With hybrid DFT (HSE06), we obtain for orthorhombic Ru4Co2Ge2Si (Amm2, #38) (remark: doubtful: the cell isn't fully relaxed) a density of states within about 0.4 eV of the Fermi level of 0.404 states/eV per atom, a spin polarisation near the Fermi level of -10.20 %, a largest spin moment on one atom of 2.218 μB and an energy of mixing from Ru6Ge2Si and Co6Ge2Si in the P-62m structure of -205.2 meV/atom. With DFT (r2SCAN), we obtain for Se replacing P (next to 3 Fe and 6 Ti) in hexagonal FeTiP (P-62m, #189) (1 in 9) a density of states within about 0.4 eV of the Fermi level of 0.668 states/eV per atom. With SG4, we obtain for Si replacing In in rhombohedral Ga2InLa4 (R-3m, #166) (1 in 4) a density of states within about 0.4 eV of the Fermi level of 0.990 states/eV per atom. With N12, we obtain for tetragonal Ru2CaSrGe2 (P4mm, #99) a density of states within about 0.4 eV of the Fermi level of 0.507 states/eV per atom. With DFT (r2SCAN), we obtain for Sn replacing Nb (6-fold site) in tetragonal Nb3B2 (P4/mbm, #127) (1 in 18) a density of states within about 0.4 eV of the Fermi level of 0.321 states/eV per atom. Calculations on RuSn8 (P-62m) with HISS yield a density of states within about 0.4 eV of the Fermi level of 0.441 states/eV per atom. With hybrid DFT (HSE06), we obtain for neutral Hf on the Y site in orthorhombic Hf2YN3 (Immm, #71) (30-atom cell) a density of states within about 0.4 eV of the Fermi level of 0.232 states/eV per atom. With rVV10, we obtain for Bi replacing Nb in triclinic ReNbS4 (P-1, #2) (1 in 6) a density of states within about 0.4 eV of the Fermi level of 0.348 states/eV per atom. Calculations on monoclinic Zn2Pt4SiGe (Pm, #6) with DFT-LDA yield a density of states within about 0.4 eV of the Fermi level of 0.307 states/eV per atom. With TM, we obtain for a neutral N self-interstitial in trigonal VNb2HfN4 (P3m1, #156) (32-atom cell) a density of states within about 0.4 eV of the Fermi level of 0.331 states/eV per atom. Calculations on a neutral C interstitial in Pd5CuSe8 (I-4m2) (28-atom cell) with BEEF-vdW yield a density of states within about 0.4 eV of the Fermi level of 0.488 states/eV per atom. With DFT (r2SCAN), we obtain for Y replacing Ta in GaTa2C MAX phase (P63/mmc, #194) (1 in 16) a density of states within about 0.4 eV of the Fermi level of 0.334 states/eV per atom. Calculations on Co replacing Ir (next to 2 Fe, 8 Ir and 2 Pt) in tetragonal PtIr6Fe (P4/mmm, #123) (1 in 24) with DFT (r2SCAN) yield a density of states within about 0.4 eV of the Fermi level of 1.014 states/eV per atom, a spin polarisation near the Fermi level of 11.38 %, a net spin moment of the cell of 15.78 μB and a largest spin moment on one atom of 3.218 μB. Calculations on Sn replacing Ge in trigonal Ga3PdCa3Ge2 (P31m, #157) (1 in 6) with DFT (PBEsol) yield a density of states within about 0.4 eV of the Fermi level of 0.352 states/eV per atom. With DFT (r2SCAN), we obtain for F replacing C in tetragonal HfCrCN (P4/mmm, #123) (1 in 8) a density of states within about 0.4 eV of the Fermi level of 0.219 states/eV per atom, a net spin moment of the cell of 0.001 μB and a largest spin moment on one atom of 3.079 μB. With hybrid DFT (HSE06), we obtain for tetragonal SnZn2La5 (I4/mcm, #140) a density of states within about 0.4 eV of the Fermi level of 0.898 states/eV per atom. With hybrid DFT (HSE06), we obtain for Ga replacing Mo in trigonal MoN (P3m1, #156) (1 in 18) a density of states within about 0.4 eV of the Fermi level of 0.425 states/eV per atom. Calculations on Ge replacing Ga (site 4 of 4) in rhombohedral AlGa4AsSb4 (R3m, #160) (25% Ge) with hybrid DFT (HSE06) yield a density of states within about 0.4 eV of the Fermi level of 0.172 states/eV per atom. Calculations on Lu replacing In in inverse perovskite InSc3N (14.3% Lu) with DFT (r2SCAN) yield a density of states within about 0.4 eV of the Fermi level of 0.578 states/eV per atom. With DFT (r2SCAN), we obtain for the neutral Al vacancy (14-fold site) in trigonal Al3CuPd2 (P-3m1, #164) (36-atom cell) a density of states within about 0.4 eV of the Fermi level of 0.240 states/eV per atom. With DFT (PBEsol), we obtain for the neutral Sr vacancy (site 2 of 2) in tetragonal In12ScSr3 (P4/mmm, #123) (32-atom cell) a density of states within about 0.4 eV of the Fermi level of 0.525 states/eV per atom. With DFT (r2SCAN), we obtain for trigonal Ni6ScSi6 (P-31m, #162) a density of states within about 0.4 eV of the Fermi level of 0.497 states/eV per atom. With DFT (PBEsol), we obtain for In replacing Al in Al2Ti5C3 MAX phase (25% In) a density of states within about 0.4 eV of the Fermi level of 0.351 states/eV per atom. With DFT (r2SCAN), we obtain for rhombohedral AlGa8Ni6 (R-3, #148) a density of states within about 0.4 eV of the Fermi level of 0.270 states/eV per atom. Calculations on tetragonal Ga6PtSr (P4/mmm, #123) with DFT-LDA yield a density of states within about 0.4 eV of the Fermi level of 0.295 states/eV per atom. Calculations on monoclinic GaRu2B (P21/m, #11) with HSE03 yield a density of states within about 0.4 eV of the Fermi level of 0.292 states/eV per atom. With hybrid DFT (HSE06), we obtain for tetragonal Ga3AuPd4Sr2 (P-4m2, #115) a density of states within about 0.4 eV of the Fermi level of 0.385 states/eV per atom. Calculations on the neutral Y vacancy (14-fold site) in tetragonal Rh4ZrY3 (P4/mmm, #123) (32-atom cell) with DFT (PBEsol) yield a density of states within about 0.4 eV of the Fermi level of 0.533 states/eV per atom. Calculations on Y replacing Ca in tetragonal Al4InPt3Ca2 (P-4m2, #115) (25% Y) with DFT (r2SCAN) yield a density of states within about 0.4 eV of the Fermi level of 0.469 states/eV per atom. Calculations on neutral Rh on the Ca site in tetragonal Pd3RhCa4 (P4/mmm, #123) (32-atom cell) with DFT (r2SCAN) yield a density of states within about 0.4 eV of the Fermi level of 0.497 states/eV per atom. With DFT (r2SCAN), we obtain for a neutral O interstitial in tetragonal GaZn2Y3 (P4/mmm, #123) (24-atom cell) a density of states within about 0.4 eV of the Fermi level of 0.614 states/eV per atom. Calculations on a neutral B interstitial in monoclinic Ni8PtCoMn2 (P2/m, #10) (24-atom cell) with DFT (r2SCAN) yield a density of states within about 0.4 eV of the Fermi level of 0.783 states/eV per atom, a spin polarisation near the Fermi level of -45.72 %, a net spin moment of the cell of 28.09 μB and a largest spin moment on one atom of 3.571 μB.